Formula & Symmetry & System & Theory & Remark & Isotropic HFCC of ²⁹Si [MHz] & ²⁹Si dipolar hyperfine coupling T (A∥ = a$_{iso}$ + 2T) [MHz] \\
\hline
Si & - & Au substitutional paired with a B substitutional (Au$_\text{Si}$–B$_\text{Si}$), charge 0, spin 1, about C1 symmetry, nucleus: Si with 3 Si at 2.34 to 2.37 Å and 1 Au at 2.49 Å, 4.07 Å from the atom with the most spin & hybrid DFT (HSE06) & the ground state is unsure; the isotropic part lacks core polarization & -65.2 & -14.7 \\
4H-SiC & P63mc & Mg on Si's site, 4H polytype, charge 0, spin 1, on the quasi-cubic site of Si, about Cs symmetry, nucleus: Si with 4 C at 1.85 to 1.90 Å, 3.76 Å from the atom with the most spin, mean of 2 alike & r2SCAN on HSE06 geometries & the isotropic part lacks core polarization & 12.1 & -0.95 \\
β-Si$_{3}$N$_{4}$ & - & O-on-N substitution paired with an O interstitial defect (O$_\text{N}$–O$_\text{i}$), charge 0, spin 1/2, on the N site with 3 Si at a mean 1.73 Å, about Cs symmetry, nucleus: Si with 4 N at 1.73 to 1.77 Å, 2.49 Å from the atom with the most spin & hybrid DFT (HSE06) & the isotropic part lacks core polarization & -2.60 & -0.58 \\
alpha-quartz SiO2 & P3221 & Al on Si's site next to a vacancy of O, charge 0, spin 1/2, about C1 symmetry, nucleus: Si with 3 O at 1.60 to 1.61 Å, with the most spin & DD-PBE0 on HSE06 geometries & this charge is never the stable one; the isotropic part lacks core polarization & -722 & -46.6 \\
Si$_{2}$N$_{2}$O & Cmc2$_{1}$ & Sn-on-Si substitution (Sn$_\text{Si}$), charge -1, spin 1/2, about C1 symmetry, nucleus: Si with 1 O at 1.61 Å and 3 N at 1.66 to 1.75 Å, 3.07 Å from the atom with the most spin & hybrid DFT (HSE06) & this charge is never the stable one; the isotropic part lacks core polarization & 5.59 & -1.41 \\
zinc-blende SiGe & - & P-on-Ge substitution paired with a Si vacancy (P$_\text{Ge}$–V$_\text{Si}$), an ordered alloy, charge -1, spin 1, about C3v symmetry, nucleus: Si with 4 Ge at 2.40 to 2.41 Å, 6.23 Å from the atom with the most spin, mean of 6 alike & r2SCAN on HSE06 geometries & the ground state is unsure; the isotropic part lacks core polarization & -6.59 & -1.18 \\